Hf2ZrNb2S10 (Cm), isolated sheet, N = 2 layers by LDA → calculated band gap 0.00 eV
MoS2, isolated sheet by PBEsol → ionization potential 5.93 eV
ordered GaTe0.5Se0.25S0.25 (P3m1), neutral Ga self-interstitial (Ga_i), pure-element reservoirs, 32-atom supercell by PBEsol+D3 (remark: doubtful) → formation energy 1.14 eV
InGa4AlN6 (P3) by PBEsol+D3(BJ) (remark: doubtful: it includes the strain energy of another functional's geometry) → formation energy -0.65 eV/atom